Simulation summary

At the LAK level, a lead-for-ruthenium substitution (Pb_Ru) in Sn2Ru (space group I4/mcm) (1 in every 8 substituted) shows a density of states N(E) averaged over approximately E_F ± 0.4 eV of 0.414 states/eV per atom. At the BEEF-vdW level, a film with its surfaces parallel to the (010) planes of Ni2ZrMg (≈10-Å-thick layer with the outermost Mg substituted by In, indices in the ordered crystal's lattice basis) shows a density of states N(E) averaged over approximately E_F ± 0.2 eV of 0.796 states/eV per atom. According to PET-MAD-S 1.6 (machine-learned potential), a calcium-for-barium substitution (Ca_Ba) (next to 3 Ba, 12 Mg and 1 Sr) in ordered Ba0.75Sr0.25Mg2 (space group P3m1) (1 in every 9 substituted) has an energy of substitution of 0.08 eV. According to DFT-PBEsol, a nitrogen-for-oxygen substitution (N_O) in Sc6Y2O (space group Fm-3m) (1 in every 4 substituted) has a density of states N(E) averaged over approximately E_F ± 0.4 eV of 1.432 states/eV per atom.